Computed values

When the gas-phase ligand exchange via proton transfer HfI4 + CH3CH(CH3)OH → Hf(CH3CH(CH3)O)I3 + HI is calculated with ωB97X-D3(BJ), the first reactant's reacting Hf–I bond length is 2.64 angstrom, the MBO(Hf–I) for the reacting bond in the first reactant is 1.26, the q(Hf) (Hirshfeld, reactant 1) is 0.39 e, the H–O bond length (reacting bond, second reactant) is 0.96 angstrom and the MBO(H–O) for the reacting bond in the second reactant is 0.98.